DFT results

## Zr2TiWSi4 (Pm), +2.25% biaxial strain in the (001) plane
PET-OMat-S (machine-learned potential) results
average volume per atom: 16.5 Å^3/atom

## hexagonal InCo3AuNi (P-6m2)
r²SCAN results
density: 10.93 g/cm^3
mean NN distance: 2.491 angstrom
unit-cell parameter a: 4.316 angstrom
lattice parameter c: 5.156 angstrom
mean radius of the first coordination shell around the cobalt site: 2.744 angstrom